DFT results

formula & functional & Cl-Si distance in the transition state (breaking bond) [Å] & magnitude of the transition state's imaginary frequency (rigid slab) [cm-1] & net Bader charge on the adsorbate in the transition state [e] & zero-point correction to the forward barrier [eV] \\
\hline
Cl atom transfer from adsorbed SiClI to the Si-terminated Mo$_{5}$Si$_{3}$(110) surface, leaving SiI* & rev-vdW-DF2 & 3.01 & 79 & -0.68 & -0.01 \\